Calculated properties

[r2SCAN+rVV10] polar o-Hf0.5Zr0.5O2 with 25% of the cations replaced by Ti, stress-free, one quasi-random Hf12Zr12Ti8O64 cell: density ρ = 7.445 g/cm3, effective frequency of the polar lattice vibrations = 270 1/cm